Y4Bi2NbSbO14 (C2/m) was studied in SevenNet-l3i5+D3(BJ) (machine-learned potential) (remark: doubtful: the cell and its end members may not have kept one structure), where its alloy formation enthalpy from the Imma parent compounds Y2BiSbO7 and Y2BiNbO7 equals -0.252 meV/atom.